First-principles data

Ca₅S₄Se in C2/m, monoclinic | r²SCAN | hole conductivity effective mass (directional harmonic mean) 0.561 m₀
cinnabar (HgS) in P3₂21, trigonal, shear strain of +3% between the [11̄00] and [112̄0] directions | vdW-DF | hole conductivity effective mass (directional harmonic mean) 1.032 m₀ | ΔE vs. the undeformed cell 1.117 meV atom⁻¹ | stress in shear 0.495 GPa
Cu₂CdSiSe₂Te₂ in C2, monoclinic, uniaxial strain ε = -1% along [001] | r²SCAN | hole conductivity effective mass (directional harmonic mean) 0.232 m₀ | ΔE vs. the undeformed cell 0.361 meV atom⁻¹ | uniaxial stress (tension positive) -0.434 GPa
KTlO in C2/m, -2.4% uniaxial strain along [010] | WC | hole conductivity effective mass (directional harmonic mean) 1.503 m₀ | ΔE vs. the undeformed cell 2.185 meV atom⁻¹ | uniaxial stress (tension positive) -1.284 GPa
Y₂SiCrO₈ in I4̄, tetragonal | mBJ (remark: doubtful) | hole conductivity effective mass (directional harmonic mean) 5.057 m₀
Ba2La2O5 in P21/c | PBEsol (remark: doubtful) | hole conductivity effective mass (directional harmonic mean) 2.836 m₀
α-NO₂ | LDA | hole conductivity effective mass (directional harmonic mean) 1.770 m₀
C9H8BrNS in P-1 | TASK | hole conductivity effective mass (directional harmonic mean) 2.768 m₀